crystal; symmetry; system; theory; remark; result
anatase TiO₂; #141; Cr_Ti center, N↑ − N↓ equivalent to 1 μB at q = +3 and 2 μB at q = +2; DD-r2SCAN; "the same atoms are lower as another defect; the spin is unsure; the carrier changes its orbital on the way; the host also self-traps holes; from an extrapolated curve; such barriers missed their lab check, and real ones can be far lower"; classical capture barrier from the configuration-coordinate curves (hole capture at charge +2) 0.02 eV
RuSi; Pm-3m; Li migration by the vacancy mechanism, on Ru's site, paired with a vacancy of Ru; RPBE on r2SCAN geometries; not checked against measurements; solute-vacancy binding energy (positive if they attract) 0.09 eV
HCOOH* dissociation into HCOO* + H* on the Ru(10-15) surface at an acac coverage of 1.8 nm⁻²; -; 1.69 nm² cell, acac: acetylacetonate; rev-vdW-DF2; "this method missed its lab check on clean surfaces' barriers; the barrier may be far too high, as the path may not begin at the reactant's lowest pose; any barrier to entering the layer is left out"; energy of the transition state relative to the gas-phase reactant -1.12 eV
gas-phase reaction NbHF₄ + H₂ → NbH₂F₃ + HF; -; -; transition-state theory with Eckart tunneling on PW6B95-D3(BJ)//ωB97X-D3(BJ); the same calculation in ωB97M-V missed its lab check on rates; "log10 of the rate constant in cm³ molecule⁻¹ s⁻¹ (100 °C, high-pressure limit) -33.2; log10 of the rate constant in cm³ molecule⁻¹ s⁻¹ (200 °C, high-pressure limit) -28.7; log10 of the rate constant in cm³ molecule⁻¹ s⁻¹ (300 °C, high-pressure limit) -25.7; log10 of the rate constant in cm³ molecule⁻¹ s⁻¹ (400 °C, high-pressure limit) -23.6"
supported magnesium cluster of 6 atoms on uncovered CoSi₂(111) (Si-Co-Si trilayer-terminated); -; lowest-energy flat-lying configuration; r2SCAN+rVV10; -; "shortest Mg-Mg distance within the cluster 2.88 Å; shortest distance to a surface Co atom 2.50 Å; net Hirshfeld spin moment on the cluster 0.4 μB; adhesion energy against the free cluster frozen in this shape (positive if bound) 13.13 eV"
Al3Hf; I4/mmm; interstitial Hf, D022 structure; RPBE; "the same calculation in r2SCAN missed its lab check on diffusion in compounds; its lowest form is Hf on Al's site plus Al interstitial; a lower path may exist"; "migration barrier (in the basal plane) 1.41 eV; activation energy of diffusion, formation plus migration (in the basal plane, stoichiometric crystal at 300 °C) 3.28 eV; migration barrier counted from the lowest metastable state on its path (in the basal plane) 0.70 eV; migration barrier (along c) 2.52 eV; activation energy of diffusion, formation plus migration (along c, stoichiometric crystal at 300 °C) 4.39 eV; migration barrier counted from the lowest metastable state on its path (along c) 2.42 eV"
zinc-blende GeSi; F-43m; Au on Si's site, ordered model, charge +1, no free-carrier scattering, 1e20 defects/cm³; r2SCAN + T-matrix and Boltzmann transport; "this method missed its lab check on dopants that give free carriers; rough, as its electronic state depends on the k-points; the real, disordered material conducts heat much less well; sensitive to a small gap between the defect's levels"; "reduction of the lattice thermal conductivity at 300 K 85 %; added thermal resistivity at 300 K 45 m K/kW"
tetragonal PbTiO₃; -; Ba_Pb center, chemical potentials referenced to the elemental phases; r2SCAN with HSE06 band edges; not checked against measurements; "formation energy with Fermi level in mid gap -4.23 eV; most stable charge with Fermi level in mid gap 0.00 e"
clean InAs(001) β2(2×4); -; reaction In(CH3)3(g) → In(CH3)2* + CH3* (dissociative adsorption) at the two atoms of one dimer (bare As and bare As), at a top dimer, A_cell = 2.96 nm²; r2SCAN+rVV10; not checked against measurements; "adsorption energy before reaction (negative if bound) -0.78 eV; reaction energy (from the separated reactants to the product) -1.64 eV"
amorphous Ga-Zn-O with Ga:Zn = 5:1; -; "O atom (bonded to 3 Ga; 3.23 Å from the defect) at an O vacancy (charge 0; the missing O was bonded to 3 Ga; nearest metals Ga at 1.6 Å, Ga at 1.6 Å, Ga at 2.9 Å, Zn at 3.7 Å and Ga at 3.7 Å)"; HSE06 on r2SCAN geometries; "such values missed their lab check; a learned potential made the glass"; quadrupole coupling C_Q of ¹⁷O 5.85 MHz
InP; #216; ordered N-for-P substitution (1 per 8 P sites), cell formula In₈P₇N, SG F-43m, charge 0, tensile axis [111], other σ_ij = 0; r2SCAN; -; "transverse strain (perpendicular to the load and to [1-10], at 1% tensile strain) -0.2 %; transverse strain (perpendicular to the load and to [1-10], at 2.5% tensile strain) -0.6 %; transverse strain (perpendicular to the load and to [1-10], at 5% tensile strain) -1.0 %; transverse strain (perpendicular to the load and to [1-10], at 7.5% tensile strain) -1.5 %; transverse strain (perpendicular to the load and to [1-10], at 8.8% tensile strain) -1.6 %; transverse strain (perpendicular to the load and to [1-10], at 10% tensile strain) -1.7 %"
a single Ru adatom on Pt(111) with a quarter monolayer of I; -; -; PBEsol; "the same calculation in r2SCAN+rVV10 missed its lab check on metal adatoms; functionals disagree on its spin; the added element's arrangement is assumed; one such structure, met by chance"; adsorption energy from the free atom, once it has entered or rearranged the surface -6.365 eV
gaseous As(NEt2)2(OH); -; name: bis(diethylamino)(hydroxy)arsine; binary-encounter-Bethe (BEB) theory on G0W0 levels//ωB97X-D3(BJ); not checked against measurements; "electron-impact ionization rate coefficient (Maxwellian electrons, kT = 2 eV) 1e-15 m³/s; electron-impact ionization rate coefficient (Maxwellian electrons, kT = 3 eV) 7.3e-15 m³/s; electron-impact ionization rate coefficient (Maxwellian electrons, kT = 5 eV) 4.6e-14 m³/s; electron-impact ionization rate coefficient (Maxwellian electrons, kT = 10 eV) 2.4e-13 m³/s"
monoclinic HfO₂(001) after amination, with bridge-bonded NH₂ at 3.8 nm⁻² and bridge-bonded OH at 3.8 nm⁻²; -; "surface Hf atom (bonded to 5 O and N, and to O of the adsorbate; 1.3 Å below the adsorbate-free surface's top heavy atom) beside intact adsorbed H2O2, adsorption density 0.95 nm⁻²"; r2SCAN ΔSCF on r2SCAN+rVV10 geometries; "its lab check passed, but had no case like this; the surface is metastable, as it has a lower form; less sure for a transition metal in a compound"; "core-level Hf 4f7/2 binding-energy shift (relative to the substrate's own line) -0.17 eV; initial-state part of the Hf 4f7/2 shift (relative to the substrate's own line) -0.32 eV; final-state (screening) part of the Hf 4f7/2 shift (relative to the substrate's own line) 0.15 eV"
splitting of the silicon–nitrogen bond of SiF₂-NH in the SiF₂NH(SiH₂NH)₃ ring, a molecular model of silicon nitride, on reaction with OH⁻ in water; -; associative alternative to the lowest reaction path identified, at 1 M etchant with 3 more explicit waters; ωB97M-V/SMD//B3LYP-D4; "this method missed its lab check; ωB97M-V's Si-N barriers are far below those from measured etch rates"; Gibbs energy barrier at 25 °C (largest rise from the reactants or any minimum reached first) 63.8 kJ/mol
NbAs; #109; free-standing (112) slab, 1.13 nm thick,, 10-atomic-layer slab with inequivalent surfaces, ordered N overlayer adsorbed on the Nb-terminated top at a coverage of 3.2 atoms nm⁻², current in the [11-1] direction at 300 K; r2SCAN; "not checked against measurements; magnetic here, unlike the bulk, perhaps spuriously; functionals differ widely on its moments; very sensitive to the Fermi level"; "ballistic conductance per width 1.24 G₀/nm; ballistic conductance per cross-sectional area 0.0848 ×10¹⁵ S/m²; ratio to the bulk's ballistic conductance per area 2.85; ratio to the bulk's conductivity (at the same constant relaxation time) 1.37; share of the ballistic conductance in the majority spin channel 81 %; ratio to the clean film's ballistic conductance (along the same crystal direction) 1.17"
CH₂CHC* → CHCHC* + H* on the Si-terminated Mo₅Si₃(110) surface; -; -; r2SCAN+rVV10//rev-vdW-DF2; the same calculation in rev-vdW-DF2 missed its lab check; activation barrier from the adsorbed reactant 1.42 eV
Ti; #194; free-standing (10-10) slab, 1.78 nm thick,, 14 atomic layers, both surfaces Ti-terminated and cleaved 0.85 Å above the next layer, T = 300 K, transport along [0001]; PBEsol on rescaled r2SCAN geometries; "not checked against measurements; functionals differ widely on its moments"; "ballistic conductance per width 12.2 G₀/nm; ballistic conductance per cross-sectional area 0.536 ×10¹⁵ S/m²; ratio to the bulk's ballistic conductance per area 0.725; ratio to the bulk's conductivity (at the same constant relaxation time) 0.460; share of the ballistic conductance in the majority spin channel 53 %"
α-cristobalite SiO2(101) with 4.9 single silanols per nm²; -; band of the Si-O stretch of OH bonded to In and Si (one mode per cell) at the reacting site after the step O-H* + InMe3 → O-InMe2* + CH4, 1.6 nm² cell; r2SCAN+rVV10; "such values missed their lab check in r2SCAN+rVV10; the product may have lower forms"; "harmonic wavenumber 862 cm-1; harmonic wavenumber with D in place of H 862 cm-1"
a shorted capacitor of polar (Pca21) ZrO2 (001) between Ti-ended TiN(111) electrodes; -; 8 cation planes thick, rock-salt TiN strained to fit the film, abrupt single-domain model, polarization counted from cubic fluorite, with 1/2 F added for each outermost cation at its top interface, polarized toward the top interface, planes counted from the interface that the polarization points away from; r2SCAN+rVV10; not checked against measurements; "density of states at the Fermi level in cation plane 1 0.24 per eV per cation; density of states at the Fermi level in cation plane 2 0.016 per eV per cation; density of states at the Fermi level in cation plane 3 0.0019 per eV per cation; density of states at the Fermi level in cation plane 4 0.00022 per eV per cation; density of states at the Fermi level in cation plane 5 0.00021 per eV per cation; density of states at the Fermi level in cation plane 6 0.0023 per eV per cation"
Ga₂O₃ in the amorphous state; -; "O atom (bonded to 3 Ga; 3.63 Å from the defect) at an O vacancy (charge +2; the missing O was bonded to 3 Ga; nearest metals Ga at 2.1 Å, Ga at 2.1 Å, Ga at 2.2 Å, Ga at 3.1 Å and Ga at 3.1 Å)"; r2SCAN; "such values missed their lab check; a learned potential made the glass"; "quadrupole coupling C_Q of ¹⁷O 5.17 MHz; field-gradient asymmetry η 0.20"
(0001)-oriented beta-Si₃N₄ with surface concentrations of 6.0 NH₂/nm2 and 6.0 NH/nm2; -; "reaction Ga-N-H* + SiH2Cl2 → Ga-N-SiH2Cl* + HCl (next cycle's ligand exchange; following N-H* + GaMe3 → N-GaMe2* + CH4 and then N-GaMe2* + NH3 → N-GaMe(NH2)* + CH4 and then N-GaMe(NH2)* + NH3 → N-Ga(NH2)2* + CH4; the grafted Ga is bonded to one N and one NH2 of the surface), computational cell spanning 1.50 nm^2"; rev-vdW-DF2//r2SCAN+rVV10; not checked against measurements; "adsorption energy before reaction (negative if bound) -1.32 eV; reaction energy (from the separated reactants to the separated products) -0.06 eV; reaction energy (from the separated reactants to the separated products, at the best site found) -0.14 eV; reaction energy (from the separated reactants to the adsorbed products, before desorption) -1.12 eV; desorption energy of the gaseous product 1.06 eV"
B4 ZnO; -; (Cu_Zn–Liᵢ) defect complex, charge 0, Cs symmetry, local vibrational mode: the 2nd highest of 7; r2SCAN; -; "share of the mode's kinetic energy (on the defect's Li) 0.65; share of the mode's kinetic energy (on an O 1.85 Å from the defect's Li, the higher in share of 2 such) 0.14; share of the mode's kinetic energy (on an O 1.85 Å from the defect's Li, the lower in share of 2 such) 0.14; angle of the motion from the c axis (for the defect's Li) 88 degrees"
*Si₂H₆ → *SiH₃SiH₂ + *H on Mo(321) predosed with silicon to 5.4 atoms nm⁻²; -; periodic surface cell of 1.11 square nanometres; r2SCAN+rVV10//rev-vdW-DF2; the same calculation in rev-vdW-DF2 missed its lab check on clean surfaces' barriers; energy of the transition state relative to the gas-phase reactant -3.12 eV
vacant Si site near the interface of SiO₂ on 4H-SiC(1-100); -; interface 2, 5.6 Å deep in SiC (4H polytype), site with C coordination number 4; HSE06; one site in one model; "net spin moment (charge state -3) 1 μB; shortest distance across the vacancy, C-C (charge state -3) 3.30 Å; largest Hirshfeld spin of one atom, on C (charge state -3) 0.56 μB"
InGaZnO₄; #10; (Sn_Ga–W_In) defect complex, cations ordered, In site, first shell of 6 O with mean distance 2.19 Å, m_tot = 1 μB at q = +3 and 2 μB at q = +2; HISS; "the same atoms are lower as another defect; the pair isn't bound at some charges; such values missed their lab check"; "relaxation energy (charge +3, from the geometry of charge +2) 1.05 eV; Huang Rhys factor (charge +3, from the geometry of charge +2) 29; effective phonon energy (charge +3, along the +3/+2 configuration coordinate) 32 meV; relaxation energy (charge +2, from the geometry of charge +3) 1.12 eV; Huang Rhys factor (charge +2, from the geometry of charge +3) 32; effective phonon energy (charge +2, along the +3/+2 configuration coordinate) 31 meV"
Ta₂C; #164; Be_C center; r2SCAN; not checked against measurements; solution energy (against bulk Be and diamond) 3.42 eV
V₂AlC; #194; Mg_V center; PBEsol on r2SCAN geometries; not checked against measurements; solution energy (against bulk Mg and bulk V) 2.26 eV
VN; #187; indium impurity atoms dissolved, rich limits from the elemental reference phases or the onset of spontaneous vacancy formation, neglecting secondary compound phases; optB86b-vdW on r2SCAN geometries; "the same calculation in r2SCAN missed its lab check; a structure wasn't relaxed in its final electronic state; this route is in doubt"; "equilibrium activation energy of diffusion by V vacancies, from its most stable site (V-rich) 6.63 eV; equilibrium activation energy of diffusion by N vacancies, from its most stable site (V-rich) 7.25 eV; equilibrium activation energy of diffusion by V vacancies, from its most stable site (N-rich) 3.90 eV; equilibrium activation energy of diffusion by N vacancies, from its most stable site (N-rich) 15.46 eV"
cubic In₂O₃; -; (Mg_In–N_O) defect complex, charge +1, spin 1/2, on the In site with 6 O at a mean 2.19 Å, about C1 symmetry, nucleus: In with 5 O at 2.12 to 2.24 Å and 1 N at 2.29 Å, 2.29 Å from the atom with the most spin; HSE06; -; "net spin on the atom (in its Voronoi cell) -0.002 electrons; net s spin on the atom (in its PAW sphere) -0.004 electrons; net p spin on the atom (in its PAW sphere) -0.002 electrons; net d spin on the atom (in its PAW sphere) 0.002 electrons"
MoO₂Cl on the Si-terminated (110) surface of Mo₃Si precovered with 11.8 O/nm²; -; periodic surface cell of 1.35 square nanometres; r2SCAN+rVV10//rev-vdW-DF2; "the same calculation in rev-vdW-DF2 missed its lab check on clean surfaces; the surface itself rearranges; the layer rearranges into a higher form than its reference, and a lower one may exist; the layer has a lower arrangement that the search missed; the clean surface was searched harder than the layer"; change in adsorption energy from the clean surface (positive if weaker) 0.11 eV
aqueous conversion of [La(C6H5O2)(H2O)8]²⁺ (tricapped trigonal prismatic, singlet, ligand bound by 1 phenolic O, protonated at phenolic O) to [La(C6H5O2)(H2O)6]²⁺ (dodecahedral, singlet, ligand bound by 1 phenolic O and 1 phenolic OH, protonated at coordinated phenolic O); -; "balanced by liquid water; ligand, in any protonation state: catecholate"; PBE0-D3(BJ)/SMD//B3LYP-D4 with no outer waters; not checked against measurements; standard Gibbs energy change at 25 °C -22.1 kJ/mol